DFT results

Within vdW-DF-C09, CaCuAlSb2 [P3m1] (ε_biax = +1.5% in the (0001) plane, all other strains zero) is found to have a calculated bandgap of 0.00 eV. Within MS2, MgPbO2 [P4mm] (remark: doubtful: it includes the strain energy of another functional's geometry) is found to have a heat of formation of -1.80 eV per atom. Within MACE-MPA-0 (machine-learned potential), CsInHf2O6 [P4/mmm] (under 9 GPa) is found to have a V/N of 13.7 Å3/atom. Within DFT-PBEsol, L10 PtMn (ε_biax = +1% in the (110) plane, all other strains zero) (remark: not the ground state) is found to have a magnetization M of 2.13 μB per atom. wurtzite InN [P63mc] (shear strain of +0.75% between the [11-20] and [0001] directions) was studied in GFN1-xTB (tight binding), where its lowest zone-center optical phonon frequency (negative if imaginary) equals 67.76 cm-1. Within DFT (r2SCAN), GaN [P63/mmc] is found to have a calculated bandgap of 1.85 eV. Measurements on GaN (wurtzite, P63mc) find a band gap of 3.42 eV (300 K). Within DFT-PBE, CdHgSeTe [Pmm2] (-3% biaxial strain in the (001) plane) is found to have an a-axis length of 4.411 Å, a unit cell dimension b of 4.419 Å, a lattice parameter c of 6.664 Å, a density ρ of 6.642 g/cm3, a mean nearest-neighbor separation of 2.730 Å and a shortest Te nearest-neighbour distance of 2.822 Å. Within DFT-PBEsol, CsRbSnI6 [F-43m] (-0.75% biaxial strain in the (111) plane) is found to have a V/N of 41.8 Å3/atom. Within DFT (r2SCAN), NiCo3 [Pm-3m] is found to have a V/N of 10.7 Å3/atom. RuCuAl2 [Cmmm] (biaxially strained by -0.5% in the (100) plane) was studied in DFT-PBEsol, where its density of electronic states g(E) within roughly 0.4 eV on either side of the Fermi level equals 0.309 states/eV per atom, its strain-induced change in total energy equals 0.476 meV atom⁻¹ and its half-trace of the in-plane stress tensor (compression negative) equals -1.058 GPa. orthorhombic Ca2Si (uniaxially strained by -1% along [010]) was studied in DFT-PBEsol (remark: without LO-TO splitting), where its highest optical phonon frequency at Γ equals 265 cm-1. Within DFT-PBEsol, InGaN2 [P3m1] (biaxially strained by -3% in the (11-20) plane) is found to have a strain-induced change in total energy of 21.84 meV atom⁻¹ and a half-trace of the in-plane stress tensor (compression negative) of -8.489 GPa.